Computed values

PbB2Se4 in I422
functional: hybrid DFT (HSE06)
lattice constant a: 7.535 Å
lattice constant c: 5.500 Å
density: 5.794 g/cm³
mean distance to the nearest neighbour: 2.225 Å
shortest distance between two atoms: 2.062 Å